First-principles data

rev-vdW-DF2 predicts that Mo(C6H6)(CO)3(s) (P21/m phase, molecular solid, 2 formula units in each primitive cell) (remark: this method missed its lab check on differences between like compounds) has a ΔZPE of sublimation of -4.5 kJ/mol.
r2SCAN gives the B-Cl pair (interstitial B and Cl on Cu's site) in Cu in Fm-3m (108-site supercell, 1.95 Å apart, sharing no host neighbours, B beside 5 Cu) an off-center displacement of Cl of 0.68 Å.
r2SCAN gives Ag at the Σ5 (310)[001] symmetric tilt grain boundary in fcc Rh (1.09 at/nm² of solute) (remark: this method missed its lab check) a segregation energy at the most favorable segregation site, referenced to the lowest-energy bulk Rh site (negative means segregation is favorable) of -0.75 eV.
r2SCAN + defect scattering theory gives off-center F on Si's site in Mo3Si in Pm-3n (remark: not checked against measurements) a residual resistivity per atomic percent in the dilute limit of 14.7 μΩ cm per at.%.